Calculated properties

With transition-state theory on RPBE//r2SCAN+rVV10, we obtain for the etch step (*O)SiF3 + MeOH(g) → *OH + SiF3(OCH3)(g) (MeOH breaking the last Si-O back bond; once the site has reacted with 1 HF) on hydroxylated α-quartz SiO$_{2}$(0001) (9.7 geminal silanols/nm²) (1.44 nm² cell) (remark: r2SCAN+rVV10 missed its lab check on barriers) a log10 of the reaction rate per free site in s⁻¹ from the gas phase at 1 Torr and 25 °C of -25.3, a log10 of the reaction rate per free site in s⁻¹ from the gas phase at 1 Torr and 250 °C of -14.2 and a log10 of the reaction rate per free site in s⁻¹ from the gas phase at 1 Torr and 600 °C of -8.1.
With transition-state theory on RPBE//r2SCAN+rVV10, we obtain for the etch step (*Si)3Si• + BCl3(g) → (*Si)3SiCl + BCl2(g) (the dangling bond taking Cl from BCl3) on Si(111) covered by 1 ML F (one per top Si atom) (1.15 nm² cell) (remark: r2SCAN+rVV10 missed its lab check on barriers; semilocal DFT tends to lower or remove radicals' barriers; the products lie above the transition state) a log10 of the reaction rate per free site (s⁻¹) from the gas at 1 Torr and 25 °C of -18.8, a log10 of the reaction rate per free site (s⁻¹) from the gas at 1 Torr and 250 °C of -9.7 and a log10 of the reaction rate per free site (s⁻¹) from the gas at 1 Torr and 600 °C of -4.6.